[r2SCAN meta-GGA] delta-SnAu: total magnetic moment per atom = 0.00 Bohr magnetons per atom
[r2SCAN meta-GGA] Ba2MoO5 (space group P4mm): total magnetic moment per atom = 0.00 Bohr magnetons per atom
[HSE06 hybrid DFT] AlAcN2 (space group P21/c): total magnetic moment per atom = 0.00 Bohr magnetons per atom
[r2SCAN meta-GGA] ordered VGa0.5Al2.5 (space group P4/mmm): total magnetic moment per atom = 0.00 Bohr magnetons per atom
[r2SCAN meta-GGA] ZnW3V6 (space group P4/mmm): total magnetic moment per atom = 0.00 Bohr magnetons per atom
[r2SCAN meta-GGA] Mg5Rh6Tl (space group Immm): total magnetic moment per atom = 0.00 Bohr magnetons per atom
[r²SCAN+rVV10] In2PdIr (space group P21): total magnetic moment per atom = 0.00 Bohr magnetons per atom
[r2SCAN meta-GGA] Zr8CdMgN12 (space group P2/m): total magnetic moment per atom = 0.00 Bohr magnetons per atom
[r²SCAN+D4] claudetite I (As2O3): total magnetic moment per atom = 0.00 Bohr magnetons per atom
[HSE06+D3] MgTe (space group F-43m): total magnetic moment per atom = 0.00 Bohr magnetons per atom
[r2SCAN meta-GGA] Fe4ZrMg (space group F-43m): total magnetic moment per atom = 1.33 Bohr magnetons per atom
[r2SCAN meta-GGA] CdMg2S3 (space group Cmc21): total magnetic moment per atom = 0.00 Bohr magnetons per atom